Simulation summary

crystal  space group  method  permittivity at 633 nm (ε1)  permittivity at 633 nm (ε2)
TiWMnFe  No. 216  r2SCAN  13  42
V<sub>2</sub>Mn  No. 63  r2SCAN  1.6  31
Ta<sub>2</sub>NbMo  No. 123  r2SCAN  -2.8  17
Pd<sub>6</sub>Pt<sub>2</sub>Al  No. 136  r2SCAN  -15  19
Ba<sub>2</sub>PtIn<sub>6</sub>  No. 164  r2SCAN  -8.4  19
Sr<sub>4</sub>Pd<sub>4</sub>Si  No. 86  r2SCAN  -4.4  11
La<sub>4</sub>Ag<sub>2</sub>ZnAl  No. 166  r2SCAN  -3.1  17
MgCuP  No. 189  r2SCAN  23  2.9
Ca<sub>3</sub>Ag<sub>2</sub>In  No. 65  r2SCAN  -7.5  6.5
Ca<sub>4</sub>Ag<sub>2</sub>Zn  No. 166  r2SCAN  -9.2  4.6
YTiRh2  P4/mmm  r2SCAN  4.1  17
Zr2VIr3  P63/mmc  r2SCAN  2.3  35
TiW<sub>2</sub>Mn  No. 216  r2SCAN  -5.9  31
WPd<sub>2</sub>Cu  No. 160  r2SCAN  -5.2  22
ScFe<sub>4</sub>B  No. 191  r2SCAN  -2.2  24
ZnAlCr<sub>4</sub>S<sub>8</sub>  No. 216  r2SCAN  8.9  2.0